DFT results

P substituting for Mo at the metastable form of the coincidence interface of tetragonal MoSi2(110) with O-terminated α-quartz SiO2(0001) (one impurity atom per 1.59 nm², near-coincidence match of 9:7 surface cells, in-plane rotation 19°, misfit accommodated by straining SiO2 4.4% and 4%) was studied in PBEsol (remark: not checked against measurements; an idealized interface, with no sites tried inside the SiO2; the partner has distorted; the clean interface may be only metastable), where its segregation energy at the most stable site, relative to a substitutional site in bulk MoSi2 (negative = favorable segregation) equals -6.77 eV.

Ta substituting for Si at the coincidence interface of tetragonal MoSi2(110) with Ti-terminated TiN(111) (substituting on the most open Si site, one solute atom per 0.71 nm², matched at 4:9 surface cells, rotated by 0.1°, TiN strained by 0.9% and 0.6%) was studied in r²SCAN (remark: not checked against measurements; an idealized interface, with no sites tried inside the TiN), where its segregation energy relative to a substitutional site in bulk MoSi2 (negative = favorable segregation) equals -1.01 eV.

tetragonal MoSi2(110)/bcc Ta(110) coincidence interface with Al substituting for Si (solute replacing Si at its most open site, area per solute 1.06 nm², 3:7 surface unit-cell matching, misorientation 24.7°, Ta ε = 1.4% / -3.1%) was studied in r²SCAN (remark: not checked against measurements; an idealized interface, with no sites tried inside the Ta), where its segregation energy relative to a substitutional site in bulk MoSi2 (negative = favorable segregation) equals 0.21 eV.

B substitutional for Si at the C11b MoSi2 (211) twin boundary (substitutional at the most open Si site, one solute per 0.85 nm²) was studied in r²SCAN (remark: not checked against measurements), where its segregation energy relative to a substitutional site in bulk MoSi2 (negative = favorable segregation) equals -0.16 eV.

aluminum on Mo sites in the tetragonal MoSi2(110) / Ta-terminated WC-type TaN(0001) coincidence interface (most compressed Mo site, solute density 1/0.71 nm⁻², coincidence cell 4:9, twist 0.1°, ε(TaN) = 2.8%, 2.5%) was studied in r²SCAN (remark: not checked against measurements; an idealized interface, with no sites tried inside the TaN), where its segregation energy relative to a substitutional site in bulk MoSi2 (negative = favorable segregation) equals 0.13 eV.